When ordered Sr0.5Ca0.5Bi2O4 (Cm) is calculated with DFT (LDA) (remark: doubtful: it includes the strain energy of another functional's geometry), the SrBi2O4–CaBi2O4 mixing energy (C2/m endmembers as reference) is 3.587 meV per atom. When TaVNi6 (Cmmm) is calculated with MN15-L, the DOS within ~0.2 eV of EF is 0.486 states/eV per atom. When ordered In0.2Al0.8P (Cm) is calculated with PBEsol+D3(BJ), the hole effective mass (harmonic mean over directions) is 0.371 mₑ. When LaGa2Al2 (Fmmm) is calculated with BEEF-vdW, the DOS within ~0.4 eV of EF is 0.458 states/eV per atom.